DFT results

A two-dimensional structure of Ga$_{2}$SeS was studied in revTPSS, where its mean electron mass equals 0.20 electron masses.
Within DFT (PBEsol), rhombohedral In$_{3}$AlO$_{6}$ (R3) is found to have a mean electron mass of 0.20 electron masses.
Sn3Ge5Se7Te (Pm) was studied in DFT-LDA, where its mean electron mass equals 0.19 electron masses.
rhombohedral Ga$_{4}$InP$_{5}$ (R3m) (1.5 GPa) was studied in DFT (PBEsol) (remark: doubtful), where its mean electron mass equals 0.20 electron masses.